MgTa2Se6 (Imm2) was studied in r²SCAN, where its minimum optical phonon frequency ω_min at the Γ point (imaginary modes negative) equals -49.38 1/cm.
Within HSEsol, B1 Ir1 Mg1 Ni2 (P4/mmm) is found to have a minimum optical phonon frequency ω_min at the Γ point (imaginary modes negative) of 113.0 1/cm.
Ba2 Ge1 O6 Zr1 (Fm-3m) was studied in r²SCAN, where its minimum optical phonon frequency ω_min at the Γ point (imaginary modes negative) equals 132.0 1/cm.
YScAl4 (F-43m) was studied in PBEsol, where its minimum optical phonon frequency ω_min at the Γ point (imaginary modes negative) equals 175.9 1/cm, its EPC constant λ equals 0.312 and its electron mean free path λ (300 K) equals 6.965 nm.